{"compound": "GeSe (germanium selenide)", "system": "two-dimensional (2D) nanosheet, +0.8% uniaxial strain along the shortest lattice vector", "method": "WC", "hole effective mass m_h* harmonically averaged over directions [m_e]": 0.114}
{"compound": "Al2B2N3As", "space_group": "Pmm2", "system": "at 4 GPa", "method": "rVV10", "remark": "doubtful", "hole effective mass m_h* harmonically averaged over directions [m_e]": 1.128}
{"compound": "InN4Sc2Y", "space_group": "Pmm2, orthorhombic", "method": "PBE", "hole effective mass m_h* harmonically averaged over directions [m_e]": 0.382}
{"compound": "Zn4SeTe3", "space_group": "Pmm2", "method": "LDA", "hole effective mass m_h* harmonically averaged over directions [m_e]": 0.194, "G_VRH [GPa]": 27.37, "Hill-averaged Young's modulus [GPa]": 71.03, "Poisson's ratio (Hill)": 0.298, "speed of sound (longitudinal, polycrystalline) [km s⁻¹]": 4.048}